First-principles data

Calculations on trigonal CoVAsO6 (space group P-31c) with r2SCAN+U yield a 4p orbital population per As atom (occupied states) of 1.1, a centre of gravity of the occupied As 4p states with respect to the top of the valence band of -5.83 eV, a 2p orbital population per O atom (occupied states) of 4.9 and a centre of gravity of the occupied O 2p states with respect to the top of the valence band of -3.02 eV.
With r2SCAN meta-GGA, we obtain for tetragonal LaFe2Si2 (space group I4/mmm) a 3p orbital population per Si atom (occupied states) of 3.1 and a band center ε_3p − E_F of occupied Si states of -3.01 eV.
Calculations on trigonal LiPbUCl6 (space group P-31c) with r2SCAN+U yield a 3p orbital population per Cl atom (occupied states) of 5.5 and a centre of gravity of the occupied Cl 3p states with respect to the top of the valence band of -4.09 eV.
Calculations on HfSnO4 (space group I41md) with r2SCAN meta-GGA yield a 5d orbital population per Hf atom (occupied states) of 1.6, a centre of gravity of the occupied Hf 5d states with respect to the top of the valence band of -3.34 eV, a 5s orbital population per Sn atom (occupied states) of 0.6, a centre of gravity of the occupied Sn 5s states with respect to the top of the valence band of -6.53 eV, a 5p orbital population per Sn atom (occupied states) of 0.9 and a centre of gravity of the occupied Sn 5p states with respect to the top of the valence band of -4.02 eV.